At the r2SCAN+rVV10 level, iPrOH adsorbed on bare MgO(100) (coverage 0.71 per nm², intact) shows a shortest O(adsorbate)-Mg(surface) bond length of 2.18 Å, a minimum H···O distance of the O–H···O hydrogen bonds donated by the adsorbate of 1.75 Å and a maximum adsorption-induced O–H bond length change of 0.034 Å.